DFT results

At the a fit to the RPA's screening (on r2SCAN's bands) level, Cl8MgTl6 (Fm-3m) shows an inverse screening length of 1.14 Å⁻¹.
According to a fit to the RPA's screening (on r2SCAN's bands), O12Sc6W (R-3) has an inverse screening length of 1.44 Å⁻¹.
According to a fit to the RPA's screening (on r2SCAN's bands), InVO4 (indium vanadate) (I4_1/amd) has an inverse screening length of 1.41 Å⁻¹.
According to a fit to the RPA's screening (on r2SCAN's bands), CsAlO2 (cesium aluminate) (Fd-3m) has an inverse screening length of 1.35 Å⁻¹.
At the a fit to the RPA's screening (on r2SCAN's bands) level, K2Si4O9 (potassium tetrasilicate) (P-1) shows an inverse screening length of 1.35 Å⁻¹.
According to a fit to the RPA's screening (on r2SCAN's bands), HgMgS4Zn2 (I-42m) has an inverse screening length of 1.24 Å⁻¹.
At the a fit to the RPA's screening (on r2SCAN's bands) level, MgSeTeZn (P3m1) shows an inverse screening length of 1.14 Å⁻¹.
According to a fit to the RPA's screening (on r2SCAN's bands), CdMg3Se4 (P-43m) has an inverse screening length of 1.15 Å⁻¹.
According to a fit to the RPA's screening (on r2SCAN's bands), chalcopyrite copper aluminum disulfide has an inverse screening length of 1.29 Å⁻¹.
According to a fit to the RPA's screening (on r2SCAN's bands), kalsilite (KAlSiO4) (P63) has an inverse screening length of 1.37 Å⁻¹.
At the a fit to the RPA's screening (on r2SCAN's bands) level, Bi2SiO5 (bismuth metasilicate) (Cmc2_1) shows an inverse screening length of 1.35 Å⁻¹.
At the a fit to the RPA's screening (on r2SCAN's bands) level, beta-bismuth tantalate shows an inverse screening length of 1.35 Å⁻¹.
According to a fit to the RPA's screening (on r2SCAN's bands), Ge4O9Sn (C2) has an inverse screening length of 1.36 Å⁻¹.
At the a fit to the RPA's screening (on r2SCAN's bands) level, B2PbSe4 (I422) shows an inverse screening length of 1.21 Å⁻¹.
According to a fit to the RPA's screening (on r2SCAN's bands), O8Ta2Zn3 (C2/c) has an inverse screening length of 1.39 Å⁻¹.
At the a fit to the RPA's screening (on r2SCAN's bands) level, NaYP2O7 (sodium yttrium pyrophosphate) (P2_1/m) shows an inverse screening length of 1.34 Å⁻¹.
At the a fit to the RPA's screening (on r2SCAN's bands) level, CdMgO2 (P3m1) shows an inverse screening length of 1.32 Å⁻¹.
According to a fit to the RPA's screening (on r2SCAN's bands), BaPbSi2O6 (Cmcm) has an inverse screening length of 1.33 Å⁻¹.
At the a fit to the RPA's screening (on r2SCAN's bands) level, Al2GaTe3 (C2/m) shows an inverse screening length of 1.13 Å⁻¹.
At the a fit to the RPA's screening (on r2SCAN's bands) level, MgSe3Zn2 (Cc) shows an inverse screening length of 1.19 Å⁻¹.
At the a fit to the RPA's screening (on r2SCAN's bands) level, Li3NbO4 (lithium orthoniobate) (I-43m) shows an inverse screening length of 1.41 Å⁻¹.
According to a fit to the RPA's screening (on r2SCAN's bands), La2O5Ti (Pnma) has an inverse screening length of 1.37 Å⁻¹.
At the a fit to the RPA's screening (on r2SCAN's bands) level, Cs2O12Te3Ti (R-3m) shows an inverse screening length of 1.35 Å⁻¹.
At the a fit to the RPA's screening (on r2SCAN's bands) level, stannite copper zinc germanium sulfide (I-42m) shows an inverse screening length of 1.29 Å⁻¹.